Computed values

Formula; Space group; Functional; Result
TiGa3Si2; Pmma; DFT-r2SCAN; heat of formation -0.23 eV per atom
Co3MnSe4; P4/nmm; r2SCAN+rVV10; heat of formation -0.37 eV per atom
TiGeRuO6; Pc; DFT-r2SCAN; heat of formation -2.10 eV per atom
NiPd2F6; P4_2/mnm; r2SCAN+U; mean atomic volume 13.1 A^3/atom